Calculated properties

Zr2HfS3Se3 [Cm, no. 8], +1.6% equibiaxial strain in (001), other strain components zero | rev-vdW-DF2 | hole mass (harmonic mean over directions): 0.689 m_e | energy relative to the unstrained cell: 5.224 meV/atom | mean in-plane stress, positive in tension: 2.243 GPa
PbI2, sheet, +1% biaxial strain in its plane | rSCAN | hole mass (harmonic mean over directions): 1.342 m_e | energy relative to the unstrained cell: 0.753 meV/atom | mean in-plane stress, positive in tension: 0.193 N/m